crystal, symmetry, method, heat of formation [eV atom⁻¹]
Cs4SrI6, "R-3c, rhombohedral", r²SCAN+rVV10, -1.85
CoAuO2, R-3m, r²SCAN+U, -0.86
SrBiO3, "R3, rhombohedral", DFT-r2SCAN, -1.96
Ca2Zr3O8, "C2/m, monoclinic", DFT-r2SCAN, -3.57
Hg(OH)F, P212121, DFT-r2SCAN, -1.14
RbAuUTe3, "Cmcm, orthorhombic", r²SCAN+rVV10, -0.94
Ba3Sc2O7, I4/mmm, DFT-r2SCAN, -3.02
SnSi2O6, "C2/c, monoclinic", DFT-r2SCAN, -2.59
P2TeO6F2, "P-3, trigonal", r²SCAN+rVV10, -2.10
BiTe2, "C2/m, monoclinic", r²SCAN+rVV10, -0.18
LiCoF4, "P21/c, monoclinic", r²SCAN+U, -2.52
Mn3As, Cmcm, DFT-r2SCAN, -0.28